P on Si's site near the interface of SiO2 on Si(001), 3.7 Å from interface 1 on the Si side / HSE06 hybrid DFT (remark: one site in one model; shallow levels aren't counted) / equilibrium charge state for any Fermi level position in the Si gap: 1 e
an O vacancy near the interface of HfO2 on Si(001), 6.6 Å into the amorphous HfO2 from interface 2, the lower (001) face of Si against HfO2, at a site bonded to 3 Hf / HSE06 hybrid DFT (remark: one site in one model; shallow levels aren't counted; a lower structure may be missing) / equilibrium charge state for any Fermi level position in the Si gap: 2 e